When an In atom (neighbours O at 2.07, 2.08, 2.11, 2.16 and 2.24 Å; nearest metal Zn at 3.12 Å; 3.38 Å from the defect) at interstitial H (charge 0; as H on metal; nearest metals In at 1.9 Å, Ga at 2.5 Å, In at 3.0 Å, Zn at 3.2 Å and In at 3.3 Å) in non-crystalline In–Ga–Zn oxide with [In]:[Ga]:[Zn] = 2:1:1 is calculated with r²SCAN (remark: a learned potential made the glass; the structure isn't a minimum in HSE06; this form is never the stable one in HSE06), the atomic s spin population ρs in the PAW sphere is -0.002 electrons, the l = 1 projected spin population in the atom's PAW augmentation sphere is -0.002 electrons and the net spin of d character in the atom's projector augmented-wave sphere is 0.001 electrons. We ran rev-vdW-DF2 on an adlayer of OH on the Si termination of C54-structured TiSi2(111) (surface cell area 1.36 nm²) (remark: not checked against measurements) and found that its ΔEf per adsorbate at 0.7 nm^-2 vs. H2O(g) and H2(g), mean is -0.84 eV. We ran r²SCAN on r²SCAN+rVV10 geometries on a surface O atom (bonded to H and Si, and to Zr of the adsorbate; level with the adsorbate-free surface's top heavy atom) beside the adsorbed product of the step O-Zr(C5H5)(NMe2)2* + H → O-Zr(C5H5)(NMe2)* + HNMe2 (earlier: ZrCp(NMe2)3 binds at O-H and loses NMe2 as HNMe2) on (101) surface of α-cristobalite SiO2 with a single-silanol density of 4.9 nm⁻² (coverage 0.61 × 10¹⁴ cm⁻²) (remark: the product may have lower forms; less sure, as electrons probably drifted into a level that the hole pulls down) and found that its net Bader charge of the core-ionized oxygen atom, core-hole charge included is -0.95 e. When a single Co adatom on free-standing pristine monolayer h-BN under 6% biaxial tensile strain is calculated with HSE06+rVV10 on r²SCAN+rVV10 geometries (remark: not checked against measurements; assumes that the spin changes freely), the penetration barrier through the sheet from the landing site is 2.35 eV. When TiPt8 (#139) (single-crystalline, specularity parameter p = 0, average over crystal orientations) is calculated with r²SCAN + a Boltzmann size-effect model (remark: not checked against measurements; its bulk resistivity comes from a calculation that missed its lab check), the line resistivity at 295 K (5 nm CD, aspect ratio 1) is 28.5 μΩ cm, the line resistivity at 295 K (10 nm CD, aspect ratio 1) is 20.4 μΩ cm, the line resistivity at 295 K (20 nm CD, aspect ratio 1) is 16.2 μΩ cm and the line resistivity at 295 K (50 nm CD, aspect ratio 1) is 13.8 μΩ cm. We ran r²SCAN+rVV10 on a surface Al atom (bonded to 6 O; 0.7 Å below the adsorbate-free surface's top heavy atom) beside the adsorbed product of the step Hf(NEtMe)4 → Hf(NEtMe)3* + NEtMe* on bare α-Al2O3(0001) (coverage 0.73 per nm²) (remark: the product may have lower forms) and found that its shortest Al–O bond length is 1.73 Å and its maximum Al–O bond length is 2.24 Å. When the ligand transfer O* + CCl4 → O-CCl3* + Cl*, which hands Cl to a top Hf atom (originally bonded to 6 O) on bare monoclinic HfO2(-111) (1.31 nm² cell) is calculated with r²SCAN+rVV10 (remark: the ligand ends on another atom), the Cl-Hf distance in the product between the atoms that were meant to bond is 3.32 Å and the new carbon–oxygen bond length in the product is 1.28 Å. We ran LAK on r²SCAN geometries on an In atom (with a share of the trapped electrons; neighbours O at 2.19, 2.20, 2.27, 2.40 and 2.57 Å; nearest metal In at 2.99 Å; 1.76 Å from the defect) at an O vacancy (charge 0; the missing O was bonded to 4 In; nearest metals In at 1.8 Å, In at 2.0 Å, In at 2.8 Å, In at 2.8 Å and In at 3.7 Å) in In-Zn-O in the amorphous phase (In:Zn at. ratio 5:1) (remark: such values missed their lab check, which had only other elements; a learned potential made the glass; the structure isn't a minimum in HSE06; it may ionize in a larger cell; includes a lasting rearrangement of the glass) and found that its ¹¹⁵In quadrupolar coupling constant C_Q is 198 MHz and its asymmetry parameter η of the electric field gradient tensor is 0.51. We ran HSE06 on a pair of chlorine atoms replacing neighboring sulfur atoms on opposite faces of a free-standing 2H-phase MoS2 monolayer (remark: a lower bound, as the guest's own compounds aren't counted; not checked against measurements) and found that its defect formation energy in the neutral charge state, Mo-rich limit, Cl2 gas as the Cl reservoir is -0.55 eV and its defect formation energy in the neutral charge state, S-rich limit, Cl2 gas as the Cl reservoir is 2.37 eV. We ran r²SCAN on bulk diffusion of Cu in fcc Al (remark: this method missed its lab check) and found that its excess energy of Cu on a substitutional site over the most favorable Cu configuration there is 0.00 eV and its energy difference between the substitutional Cu–vacancy pair on Al sites and the most stable state of Cu there is 0.73 eV. We ran r²SCAN+rVV10 on the reaction [CH2O3S]H* + RuO4 → [CH2O3S]ORuO2(OH)* at a full inhibitor layer of methanesulfonic acid (bound by MeSO3H + NH2* → CH3SO3* + NH3; 3.4 per nm²), less one molecule per cell, on NH2/NH-terminated amorphous Si3N4 (4.3 NH2/nm², 4.3 NH/nm²) (1.16 nm² supercell) (remark: an unconfirmed saddle; one patch of a glass that a learned potential made; the slab has a lower form) and found that its Bader charge of the reacting C atom at the transition state is -0.22 e and its Bader charge of the reacting H atom at the transition state is 0.47 e. When a B interstitial (B_i) in bixbyite diindium trioxide (charge state +3, free-carrier scattering neglected, defect concentration 1 × 10²⁰ cm⁻³, T = 300 K, RTA) is calculated with PBEsol (partly with r²SCAN force constants) + T-matrix and Boltzmann transport (remark: the same calculation in r2SCAN missed its lab check on dopants that give free carriers; the defect's scattering is probably a little low), the frequency up to which the spectral thermal conductivity integrates to 50% of κ_lat is 1.2 THz and the Λph at 50% cumulative κph is 180 nm. When the reaction Mo(PhEt)2 → C16H19Mo* + H* (by C-H scission; Mo(PhEt)2 = bis(ethylbenzene)molybdenum) at a full inhibitor layer of acetic acid (bound by AcOH → C2H3O* + O* + ½ H2; 3.9 per nm²), less one molecule per cell, on clean Mo(110) (at a gas pressure of 10 Pa, in a 1.54 nm² simulation cell) is calculated with transition-state theory on rev-vdW-DF2//r²SCAN+rVV10 (remark: not checked against measurements; an unconfirmed saddle; the adsorbed precursor is ionized, so this holds only at about one per cell; the inhibitors move aside, over an unknown barrier; with estimated vibrations), the activation energy for reaction out of the adsorbed state from the Arrhenius equation at 250 °C is 0.15 eV and the log k (base 10, k in s⁻¹) for the surface reaction from the adsorbed state at 250 °C is 11.0. We ran r²SCAN-D4/SMD//B3LYP-D4 on HF attack on a Ga(OH)2(H2O)-PH2 cluster representing GaP with Ga–P bond rupture in aqueous medium (with 4 extra explicit water molecules and 1 M etchant, route where the new group first attaches to the metal) (remark: this method missed its lab check; in ωB97M-V/SMD it lies below a neighboring minimum, so is no barrier from that side; includes the metal's uptake of water; the metal may hold too few waters) and found that its relative Gibbs energy of TS3 (Ga-P scission, 25 °C, separated reactants = 0) is -25.7 kJ mol⁻¹. When O vacancy in low-density a-InGaZnO4 (density 4.75 g/cm³) (EF − E_CBM = 0, Δμ = 0 with respect to ½O2) is calculated with HSE06 (remark: a learned potential made the glass; not checked against measurements), the σ(E_f) at the most stable site across samples, q = +2 is 0.13 eV and the σ(E_f) at the most stable site across samples, q = 0 is 0.11 eV. We ran PBE0-D3(BJ) on gaseous Ga(dmp)3 (dmp: 3-dimethylaminopropyl) and found that its minimum Ga-C distance from the central atom to a ligand is 1.996 Å, its longest Ga–C coordination distance at the Ga center is 2.006 Å, its minimum Ga-N distance from the central atom to a ligand is 2.384 Å, its longest Ga–N coordination distance at the Ga center is 4.819 Å, its intrinsic atomic orbital (IAO) charge of the central Ga atom is 0.70 e and its Q_Bader of the central Ga is 1.35 e. We ran ωB97X-D3(BJ) on gas-phase silyl group transfer between Ta(CH3)3Cl2 and SiH4 producing Ta(SiH3)(CH3)3Cl and HCl and found that its length of the newly formed Ta–Si bond in the first product is 2.58 Å, its Mayer bond order of the first product's new tantalum–silicon bond is 1.01, its Hirshfeld atomic charge of tantalum in product 1 is 0.59 e, its H–Cl internuclear separation for the new bond in the second-listed product is 1.28 Å and its Mayer bond order of the new H-Cl bond in the second product is 0.99. We ran HSE06+rVV10 on r²SCAN+rVV10 geometries on single Co atom on unsupported 1H-phase MoSe2 monolayer with a pore left by removing one Mo and its full shell of six Se (adsorbed state, 74-atom supercell of the sheet) and found that its highest occupied level relative to vacuum on the atom side is -5.57 eV and its absolute LUMO level on the vacuum scale, atom side is -4.80 eV. We ran harmonic transition-state theory on r²SCAN+rVV10//rev-vdW-DF2 on *CH3N(CH2)CH3 → *CH3N(CH)CH3 + *H over Cu(111) (remark: the same calculation in rev-vdW-DF2 missed its lab check on barriers) and found that its log10(k1/s⁻¹), forward step, T = 200 °C is 4.4, its log10(k1/s⁻¹), forward step, T = 300 °C is 6.0, its log10(k1/s⁻¹), forward step, T = 400 °C is 7.1 and its log10(k_rev/s⁻¹) at 300 °C, per site at unit coverages is 7.7. We ran r²SCAN+rVV10 on r²SCAN geometries on an added Cu atom in a-Hf2Si2O5N2 (charge q = +2, EF − E_VBM = Eg/2, mean of the per-cell minimum-energy sites) (remark: not checked against measurements; a learned potential made the glass) and found that its incorporation energy with respect to bulk Cu is 2.08 eV and its solution energy relative to a free Cu atom is -2.06 eV. We ran HSE06 on r²SCAN geometries on an In atom (neighbours O at 2.08, 2.09, 2.14, 2.15 and 2.46 Å; H at 2.02 Å; nearest metal In at 3.16 Å; 2.02 Å from the defect) at an O vacancy holding one H (charge 0; as H on metal; the missing O was bonded to 3 In; nearest metals In at 2.0 Å, In at 2.3 Å, In at 2.5 Å, In at 3.0 Å and In at 3.5 Å) in non-crystalline In–Ga–Zn oxide with [In]:[Ga]:[Zn] = 3:2:1 (remark: not checked against measurements; a learned potential made the glass; it may ionize in a larger cell; this method's Ga and In couplings were 30 to 70% too small in two measured radicals; the isotropic part lacks core polarization; this form is never the stable one in HSE06) and found that its ¹¹⁵In hyperfine tensor average (Axx + Ayy + Azz)/3 is 245 MHz, its smallest-magnitude principal value of the ¹¹⁵In hyperfine tensor is 226 MHz, its middle eigenvalue of the In-115 hyperfine matrix (ordered by magnitude) is 227 MHz and its ¹¹⁵In hyperfine coupling tensor principal component (largest in magnitude) is 282 MHz. We ran ωB97X-D3(BJ) on gaseous TaCl4(NSi2H6)⁻ (doublet, anion of: tetrachloro(disilylamido)tantalum) and found that its length of the shortest bond between central Ta and ligand Cl is 2.353 Å, its longest Ta–Cl distance from the central atom to a ligand is 2.422 Å, its distance between Ta and N is 1.971 Å, its smallest angle between two Ta–Cl bonds at the same Ta atom is 90 deg, its largest ∠Cl–Ta–Cl is 179 deg and its min ∠Cl-Ta-N is 90 deg. When an NbOI2-type monolayer of NbOBr2 (relaxed from a polar start) is calculated with LDA (remark: not checked against measurements; it has no polar well), the lattice constant along the metal-oxygen chain axis is 3.814 Å, the lattice constant along the halogen-bridged axis is 6.903 Å, the thickness measured from the bottom atomic plane to the top atomic plane is 4.15 Å and the metal dimerization (long minus short metal-metal distance across the halogen bridges) is 0.951 Å. We ran RPBE ΔSCF on r²SCAN+rVV10 geometries on a Cl atom (bonded to Hf, and to Ru of the surface; one of 2 alike) of intact adsorbed HfCp2Cl2 on Ru(0001)-(2×2) with 0.25 ML of O in hcp sites (coverage 0.99 × 10¹⁴ cm⁻²) (remark: not checked against measurements) and found that its core-level Cl 2p3/2 binding-energy shift (relative to Cl bonded to Hf in gaseous HfCp2Cl2, after adding the adsorbate-free surface's work function) is -0.69 eV. When an In atom (bonded to 5 O at 2.08 to 2.21 Å) in non-crystalline In–Ga–Zn oxide with [In]:[Ga]:[Zn] = 1:1:2 (defect-free, melt-quenched sample 2) is calculated with r²SCAN (remark: such values missed their lab check, which had only other elements; a learned potential made the glass), the ¹¹⁵In quadrupolar coupling constant C_Q is -108 MHz and the asymmetry parameter η of the electric field gradient tensor is 0.87. We ran r²SCAN + T-matrix and Boltzmann transport on interstitial Fe in wurtzite AlN (P63mc) (charge +2, no free-carrier scattering, 1e20 defects/cm³, averaged over directions) (remark: this method missed its lab check on dopants that give free carriers; the defect's scattering is probably a little low) and found that its relative reduction in κph (300 K) is 50 % and its 300 K thermal resistivity rise due to defects is 2.9 m K/kW. When a freestanding 0.67-nm-thick (110)-oriented thin film of wolfram (#229) (slab of 3 atomic layers, ordered O adlayer (7 atoms/nm²) on the top surface, 300 K, transport along [1-1-1], projected onto atomic spheres) is calculated with r²SCAN, the fraction of the ballistic conductance carried by the adsorbed O atoms is 2.8 %, the relative contribution of atomic layer 1 from the top to the ballistic conductance is 33.2 %, the relative contribution of atomic layer 2 from the top to the ballistic conductance is 19.3 % and the relative contribution of atomic layer 3 from the top to the ballistic conductance is 44.7 %. We ran r²SCAN+rVV10//rev-vdW-DF2 on SiH3F on the Si-terminated (10-12) surface of NbSi2 (remark: the same calculation in rev-vdW-DF2 missed its lab check on binding energies; some starts fell apart, so it may be short-lived) and found that its adsorption free energy in the harmonic approximation at 200 °C and 10 Pa is 0.13 eV, its adsorption free energy in the harmonic approximation at 300 °C and 10 Pa is 0.39 eV and its adsorption free energy in the harmonic approximation at 400 °C and 10 Pa is 0.64 eV. We ran PW6B95-D3(BJ)//ωB97X-D3(BJ) on the gas-phase protolysis MoH2Cp2 + HCOOH → MoH2(HCOO)Cp + CpH (remark: the same calculation in ωB97M-V missed its lab check on transition metals' reaction enthalpies; a ground state's spin is unsure) and found that its ΔH_rxn at 298 K is 163.0 kJ mol⁻¹. We ran a collision-limit estimate on ωB97M(2)//PBE0-D3(BJ) with Lindemann falloff on the gas-phase reaction SiI(CH3)3 → Si(CH3)3 + I (remark: not checked against measurements) and found that its log10 of an upper bound on the rate constant in s⁻¹ at 300 °C, in 100 Pa of N2 is -14.6. When gaseous GeOCl2 (name: dichlorooxogermanium) is calculated with ωB97M-V//ωB97X-D3(BJ), the oxygen 2p content of the orbital containing the added electron in the relaxed negative ion is 26 %, the chlorine 3p content of the orbital containing the added electron in the relaxed negative ion is 25 %, the germanium 4s content of the orbital containing the added electron in the relaxed negative ion is 25 %, the germanium 4p content of the orbital containing the added electron in the relaxed negative ion is 18 %, the fraction of the excess-electron orbital not spanned by the occupied free-atom shells at the anion equilibrium geometry is 5 % and the r.m.s. radius of the attached electron's orbital in the geometry-optimised anion is 2.0 Å. We ran HSE06 on r²SCAN geometries (VASP) on Bi substituting for Ge at an extrinsic stacking fault (ESF) on (111) in germanium (#227) (in the q = +1 charge state) (remark: not checked against measurements) and found that its E_seg at the site nearest the fault plane, negative for binding is -0.012 eV and its E_seg at the most stable site near the fault, negative for binding is -0.065 eV.